{"compound": "amorphous form of InGaZnO₄", "system": "In atom (bonded to 6 O; 3.79 Å from the defect) at interstitial H (charge -1; as a hydroxyl; nearest metals Zn at 2.4 Å, Ga at 2.4 Å, Zn at 2.7 Å, In at 3.1 Å and In at 3.3 Å)", "method": "HSE06 on r2SCAN geometries", "remark": "such values missed their lab check, which had only other elements; a learned potential made the glass; metals trap two of the electrons, and in HSE06 such forms are almost never as stable as charge +1; includes a lasting rearrangement of the glass; the sign means little, as η is near 1", "¹¹⁵In quadrupolar coupling constant C_Q [MHz]": -152}